Simulation summary

Q: What does r²SCAN+rVV10 shifted to the HSE06 gap give for Cs₂SeCl₄ (No. 139)?
A: The refractive index at long wavelengths is 1.81, the electronic permittivity is 3.27, the refractive index at 589 nm is 1.87, the birefringence at long wavelengths is 0.327, the birefringence at 589 nm is 0.383 and the Abbe number is 19.

Task: estimate the r²SCAN+rVV10 shifted to the HSE06 gap result for CsErGeSe₃ (No. 11).
Answer: refractive index at long wavelengths 2.58, electronic permittivity 6.63, refractive index at 589 nm 3.04, birefringence at long wavelengths 0.451, birefringence at 589 nm 1.278 and onset of direct absorption at 1 per μm 1.68 eV

Task: estimate the r²SCAN+rVV10 shifted to the HSE06 gap result for potassium calcium iodide (K₆CaI₈) (No. 225).
Answer: refractive index at long wavelengths 1.73, electronic permittivity 2.99, refractive index at 589 nm 1.77, Abbe number 26, onset of direct absorption at 1 per μm 5.15 eV and calculated onset above band gap 0.01 eV

Q: What does r²SCAN+rVV10 shifted to the HSE06 gap give for francium chromium selenide (Fr₂CrSe₂) (No. 72)?
A: The refractive index at long wavelengths is 2.09, the electronic permittivity is 4.36, the refractive index at 589 nm is 2.29, the birefringence at long wavelengths is 0.116, the birefringence at 589 nm is 0.147 and the onset of direct absorption at 1 per μm is 2.20 eV.

Q: What does r²SCAN+rVV10 shifted to the HSE06 gap give for ordered LaOI₀.₂₅Cl₀.₇₅ (No. 99)?
A: The refractive index at long wavelengths is 2.03, the electronic permittivity is 4.10, the refractive index at 589 nm is 2.07, the birefringence at long wavelengths is 0.037, the birefringence at 589 nm is 0.039 and the Abbe number is 36.

Task: estimate the r²SCAN+U shifted to the HSE06 gap result for alpha-BaV₂(P₂O₇)₂.
Answer: refractive index at long wavelengths 1.70, electronic permittivity 2.89, refractive index at 589 nm 1.72, birefringence at long wavelengths 0.034, birefringence at 589 nm 0.039 and Abbe number 47

Q: What does r²SCAN shifted to the HSE06 gap give for GaNbO4 (Pnc2)?
A: The refractive index at long wavelengths is 2.19, the electronic permittivity is 4.78, the refractive index at 589 nm is 2.24, the birefringence at long wavelengths is 0.156, the birefringence at 589 nm is 0.175 and the Abbe number is 28.

Q: What does r²SCAN shifted to the HSE06 gap give for lithium terbium yttrium sulfide (Li₃Tb₂YS₆) (No. 12)?
A: The refractive index at long wavelengths is 2.32, the electronic permittivity is 5.39, the refractive index at 589 nm is 2.44, the birefringence at long wavelengths is 0.093, the birefringence at 589 nm is 0.114 and the Abbe number is 15.